Calculated properties

* Pb<sub>6</sub>S<sub>5</sub>Se (space group C2/m, #12), biaxially strained by -1.5% in the (010) plane: PBE maximum distance from S to its first-shell neighbors 3.031 Å, out-of-plane strain normal to (010) 1.145 %